Within hybrid DFT (HSE06), N on O's site next to Y on Hf's site in HfSiO4 in I41/amd (charge 0, spin 1, about Cs symmetry, nucleus: Si with 3 O at 1.58 to 1.60 Å and 1 N at 1.77 Å, 1.77 Å from the atom with the most spin) (remark: the isotropic part lacks core polarization) is found to have a Si-29 contact hyperfine constant of 25.1 MHz and a b(²⁹Si) (A∥ = a + 2b) of -0.34 MHz.

Within DFT (r2SCAN), an O atom (bonded to 1 Ga and 2 Zn; 3.61 Å from the defect) at an O vacancy holding one H (charge -1; as H on metal; the missing O was bonded to 4 In; nearest metals In at 1.7 Å, In at 1.8 Å, In at 2.2 Å, In at 2.4 Å and Zn at 3.2 Å) in amorphous oxide with a metal composition of In:Ga:Zn = 5:1:3 (remark: not checked against measurements; a learned potential made the glass; it may ionize in a larger cell; metals trap two of the electrons, and in HSE06 such forms are almost never as stable as charge +1; without the cell's charged background, about 0.2 eV higher per unit of positive charge; with the core hole its sign may differ) is found to have an initial-state contribution to the O 1s binding energy shift from the average over O atoms in the defect-free film of 0.01 eV and an initial-state O 1s core-level binding energy shift relative to the same atom in the defect-free structure of 0.02 eV.